DFT results

Compound & Method & Result \\
\hline
O$_2$/Ir(111) with 3/8 ML coadsorbed oxygen (distant from the pair) & the mean of r2SCAN and BEEF-vdW & O2 dissociation barrier 0.00 eV; O2 dissociative adsorption energy -1.87 eV; work function before O2 arrives 6.06 eV \\
O2 on Sc(0001), with oxygen at 1/2 ML & r2SCAN (vacuum ang: 20) & O2 dissociation barrier 0.00 eV; O2 dissociative adsorption energy -13.6 eV; work function before O2 arrives 3.25 eV \\
O2 on Re(0001), with oxygen at 1/4 ML & PET-MAD (a learned potential) & O2 dissociation barrier 0.00 eV; O2 dissociative adsorption energy -9.25 eV \\